Simulation summary

WC-type tantalum nitride, (Pd$_\text{Ta}$–V$_\text{Ta}$) defect complex, in the lowest form on its migration path; r2SCAN (remark: a rival form or path lies close; not checked against measurements); relaxation volume -2.3 Å³
hydroxylated monoclinic (-111) HfO$_2$ with surface densities of 2.3 × 10¹⁴ cm⁻² terminal OH, 2.3 × 10¹⁴ cm⁻² bridging OH and 2.3 × 10¹⁴ cm⁻² H$_2$O, Cl atom (bonded to Hf, and to Hf of the surface) of intact adsorbed HfCl4, coverage 0.76 per nm²; HSE06 ΔSCF on r²SCAN+rVV10 geometries (remark: its lab check passed, but had no case like this; a bond of the surface opens); core-level Cl 2p3/2 binding energy (from the vacuum level of the adsorbate-free surface, calibrated to one measured line) 204.01 eV
indium gallium oxide (amorphous, 1 In per 5 Ga), O atom (bonded to 1 In and 2 Ga; 2.22 Å from the defect) at an O vacancy holding one H (charge -1; as H on metal; the missing O was bonded to 1 In and 2 Ga; nearest metals Ga at 1.3 Å, Ga at 1.8 Å, In at 2.4 Å, Ga at 3.1 Å and Ga at 3.6 Å); r2SCAN (remark: such values missed their lab check; a learned potential made the glass; the structure isn't a minimum in HSE06; it may ionize in a larger cell; metals trap two of the electrons, and in HSE06 such forms are almost never as stable as charge +1); quadrupole coupling C_Q of ¹⁷O 4.79 MHz; field-gradient asymmetry η 0.67
gallium zinc oxide (amorphous, 5 Ga per 1 Zn), Ga atom (with a share of the trapped electrons; neighbours O at 1.89, 1.98 and 2.00 Å; nearest metal Zn at 2.54 Å; 2.34 Å from the defect) at interstitial H (charge -1; as a hydroxyl; nearest metals Zn at 2.3 Å, Ga at 2.3 Å, Ga at 2.4 Å, Ga at 2.7 Å and Ga at 3.0 Å); r2SCAN (remark: not checked against measurements; a learned potential made the glass; metals trap two of the electrons; includes a lasting rearrangement of the glass; without the cell's charged background, about 0.2 eV higher per unit of positive charge; with the core hole its sign may differ); initial-state Ga 1s binding-energy shift (relative to its element's mean in the defect-free film) -0.17 eV; initial-state Ga 1s binding-energy shift (relative to the same atom without the defect) -0.36 eV
α-aluminum oxide (R-3c), (La$_\text{Al}$–V$_\text{O}$) defect complex, net spin 1 μB at charge +1 and 0 μB at charge 0; HSE06 + one-dimensional multiphonon theory (remark: other routes probably dominate; such values missed their lab check badly, and real capture can be far faster); direct multiphonon capture cross-section at 300 K (electron capture at charge +1) 2.8e-19 cm²; direct multiphonon capture cross-section at 150 K (electron capture at charge +1) 1.4e-19 cm²; direct multiphonon capture cross-section at 450 K (electron capture at charge +1) 1e-18 cm²; direct multiphonon capture coefficient at 300 K (electron capture at charge +1) 5.2e-12 cm³/s; activation energy of the capture cross-section near 300 K (electron capture at charge +1) 0.06 eV
amorphous oxide with a metal composition of In:Ga:Zn = 5:1:6, Zn atom (bonded to 4 O; 2.19 Å from the defect) at an O vacancy holding one H (charge +1; as H on metal; the missing O was bonded to 4 Zn; nearest metals Zn at 1.9 Å, Zn at 1.9 Å, Zn at 1.9 Å, Zn at 2.2 Å and Ga at 3.4 Å); r2SCAN (remark: such values missed their lab check; a learned potential made the glass); quadrupole coupling C_Q of ⁶⁷Zn 34.2 MHz; field-gradient asymmetry η 0.17
C_2O≡Si• center near the SiO$_2$/3C-SiC(001) interface, 0.8 Å into the 3C-SiC from interface 1, total charge +1, reaction: Si-H + H on an anion → bare Si + H2; HSE06 (remark: one path at one site in one model; a higher saddle may be missing; this method missed its lab check); energy of the transition state relative to the neutral dangling bond alone, H2 in the gas and a hole at the valence edge of 3C-SiC -0.62 eV
breaking of the Si-O bond of Si(OH)$_3$-OH with H$_3$PO$_4$ as the aqueous etchant, 1 further explicit water, etchant at 1 mol/L, associative path; r²SCAN-D4/SMD//B3LYP-D4 (remark: this method missed its lab check; in ωB97M-V/SMD it lies below a neighboring minimum, so is no barrier from that side); Gibbs energy of the first transition state relative to the separated reactants (Si-O forms and H transfer, 25 °C) 38.9 kJ/mol
elementary step CH$_3$CH(CH$_3$)OH* ⟶ CH$_3$CH(CH$_3$)O* + H* on a Rh(111) surface precovered with hexafluoroacetylacetonate at 1.3 nm⁻², 1.57 nm² cell, hfac: hexafluoroacetylacetonate; rev-vdW-DF2 (remark: this method missed its lab check on clean surfaces' barriers; the barrier may be too high, as the path starts above the reactants' lowest state); activation barrier from the adsorbed reactant 1.15 eV
the reaction MoO2(acac)2* → MoO2(acac)* + acac* on Mo(321) precovered with 5.4 CH3 per nm², 1.67 nm² cell, acac: acetylacetonate; r²SCAN+rVV10//rev-vdW-DF2 (remark: the same calculation in rev-vdW-DF2 missed its lab check on clean surfaces' barriers; the layer rearranges into a higher form than its reference, and a lower one may exist; the barrier may be far too high, as the path may not begin at the reactant's lowest pose; the search may have missed a lower arrangement of the layer; DFT didn't follow the whole path); activation barrier from the adsorbed reactant 1.43 eV
reaction ScCp3* → Sc(cyclo[CCHCHCHCH])Cp2* + H* on Al/Sc-terminated Al3Sc(111) precovered with 6.9 H per nm², 2.03 nm² cell; harmonic transition-state theory on r²SCAN+rVV10//rev-vdW-DF2 (remark: the same calculation in rev-vdW-DF2 missed its lab check on clean surfaces' barriers; the surface itself rearranges; the search may have missed a lower arrangement of the layer; only an estimate, as no saddle converged; may be too fast, as any rise to the separated fragments isn't counted); log10 of the forward rate constant in s⁻¹ (200 °C) 6.6; log10 of the forward rate constant in s⁻¹ (300 °C) 7.6; log10 of the forward rate constant in s⁻¹ (400 °C) 8.4
an extra C atom in amorphous Ru70Ta30, mean over cells, no tunneling; RPBE + harmonic transition-state theory on rescaled r²SCAN geometries and vibrations (remark: not checked against measurements; for H in metallic glasses such barriers are mostly above the measured ones; a learned potential made the glass; may be off by several orders of magnitude); log10 of the diffusivity in m²/s (25 °C) -26.6; log10 of the diffusivity in m²/s (100 °C) -22.6; log10 of the diffusivity in m²/s (400 °C) -15.5
the reaction WOCl4(g) + 3 HCOOH(g) → W(s) + 3 CO2(g) + 4 HCl(g) + H2O(g); CCSD(T) with measured sublimation enthalpies; reaction enthalpy at 298 K 0.18 eV
W atom inserted into amorphous SiO$_2$, charge +1, mean over cells; r²SCAN+rVV10 on r²SCAN geometries (remark: the same calculation in r2SCAN missed its lab check; a learned potential made the glass; an electronic state is unsure); barrier to migrate 10 Å from its lowest site 2.12 eV
Pca2₁ HfO$_2$ with Al on 6.25% and Ta on 6.25% of the cation sites, (001) film at 0% biaxial strain, one quasi-random Hf28Al2Ta2O64 cell, uniform polarization reversal with the polar and spacer layers swapping roles; PBEsol (remark: not checked against measurements); switching barrier 41.3 meV per formula unit; energy of the reversed state relative to the start, with the dopants left in place 8.6 meV per formula unit; spontaneous polarization (half the charge switched along c) 49.5 μC/cm²
monoclinic InGaZnO$_4$ (IGZO) (P2/m), (Ga$_\text{Zn}$–Li$_\text{Zn}$) defect complex, Ga and Zn ordered in rows, charge +1, spin 1/2, about C1 symmetry, nucleus: Ga with 5 O at 1.87 to 2.12 Å, 1.92 Å from the atom with the most spin; DD-PBE0 on HSE06 geometries (remark: the sign means little, as η is near 1); quadrupole coupling eQVzz/h of ⁶⁹Ga 13.4 MHz